First-principles data

crystal & space group & case & method & remark & calculated minimum direct band gap [eV] \\
\hline
ordered In$_{0.2}$Ga$_{0.8}$As$_{0.2}$Sb$_{0.8}$ (1 0 0) surface & Imm2 & thickness t = 4.3 Å & HSE06 & - & 1.909 \\
Sr$_{2}$NF (0 0 1) surface & Fd$\bar{3}$m & thickness t = 5.3 Å & HSE06 & - & 1.359 \\
scheelite SrWO$_{4}$ & - & - & HSE06 & - & 6.175 \\
beta-KBH$_{4}$ (0 0 1) surface & - & thickness t = 13.0 Å & HSE06 & - & 6.928 \\
KLiZnTe$_{2}$ (1 1 0) surface & C2/m & thickness t = 8.3 Å & HSE06 & - & 2.837 \\
Li$_{3}$As (0001) surface & P6$_{3}$/mmc & thickness t = 3.9 Å & PBEsol+D3(BJ) & - & 1.221 \\
GaBiO4 & Cmmm & (010) surface, 10.1 Å film & HSE06 & - & 1.497 \\
CaS2C2O6F6 & R-3 & sheet, 1 layer & HSE06+D3 & doubtful: two programs disagree under rVV10 & 8.589 \\
FrLiPo (1 0 0) surface & P4/nmm & thickness t = 10.3 Å & r²SCAN & - & 1.778 \\
Sr4SbTe2Cl & I4/mmm & (100) surface, 6.5 Å film & HSE06 & - & 2.126 \\
AgZnVO4 & I-4 & (100) surface, 12.6 Å film & HISS & - & 4.702 \\
KLiMgO$_{2}$ & C2/m & - & HISS & - & 6.093 \\
ScGa2AlO6 & C2/c & (001) surface, 5.2 Å film & HSE06 & - & 4.398 \\
KNa2VO4 & I-42m & - & PBEsol & - & 3.896 \\
ordered Mg$_{0.75}$Zn$_{0.25}$O & Cm & - & HISS & - & 5.277 \\
TiSn$_{2}$Pt$_{2}$Se$_{10}$ & C2/m & nanosheet, 2-layer slab & HSE06+D3(BJ) & - & 1.139 \\
SiSe2 & P-4m2 & - & LDA & - & 0.843 \\
CdIn4P4Se & R3m & (11-20) surface, 8.4 Å film & mBEEF & - & 1.626 \\
Mg$_{3}$Bi$_{2}$ (0001) surface & R$\bar{3}$c & thickness t = 8.6 Å & PBEsol & - & 0.845 \\
ordered Mg$_{0.4}$Cd$_{0.6}$Se$_{0.6}$Te$_{0.4}$ (11$\bar{2}$0) surface & R3m & thickness t = 4.4 Å & HISS & - & 3.412 \\
MgS$_{2}$ (11$\bar{2}$0) surface & R$\bar{3}$m & thickness t = 5.9 Å & r²SCAN & - & 1.737 \\
Ag2In2GeO6 & C2/m & (010) surface, 9.5 Å film & HISS & - & 2.492 \\
CsGaCl$_{3}$ (0 1 0) surface & P$\bar{1}$ & thickness t = 6.6 Å & HSE06 & - & 5.091 \\
InPS$_{2}$Se$_{2}$ (1 0 0) surface & C2 & thickness t = 8.8 Å & HSE06 & - & 2.596 \\